SiO2(101) (α-cristobalite, 4.9 single silanols/nm²), band of the Si-O stretch of OH bonded to Si (mixed with the motion of the slab's own bonds; bend of OH bonded to Si; one mode per cell) at the reacting site before the step O-Hf(C5H5)(NMe2)(OH)* + H2O → O-Hf(C5H5)(OH)2* + HNMe2 (earlier: HfCp(NMe2)3 binds at O-H and loses NMe2 as HNMe2, then H2O replaces the grafted group's NMe2 with OH, releasing HNMe2), supercell cross-section 1.6 nm²
functional: rev-vdW-DF2
mean length of the stretching bonds: 1.644 Å

amorphous InGaZnO4 with 6.9 OH per nm², band of the Sn-O stretch of O bonded to Ga, In and Sn (mixed with the In-O stretch of O bonded to Ga, In and Sn; Ga-O stretch of O bonded to Ga, In and Sn; one mode per cell) at the reacting site after the step O-SnMe3* + H2O → O-SnMe2(OH)* + CH4 (earlier: SnMe4 binds at O-H and loses Me as CH4), 1.2 nm² cell
functional: r²SCAN+rVV10
remark: one small patch, and a learned potential made the glass; the product may have lower forms
mean length of the stretching bonds: 2.034 Å
Cartesian force constant between the bond's two atoms (along the bond): 12.0 eV/Å²
share of the named motion in the band: 26 %